DFT results

[r²SCAN+rVV10] monoclinic Gd8O13 (P2/m) (remark: the magnetic order is undecided): magnetization M = 0.00 μB/atom
[DFT (r2SCAN)] Y2Co3Ga (R-3m): theoretical density = 7.05 g/cc, formation energy with respect to competing phases = 90 meV atom⁻¹, crystal binding energy relative to isolated atoms = 4.46 eV/atom, total DOS at the Fermi energy = 0.63 per eV per atom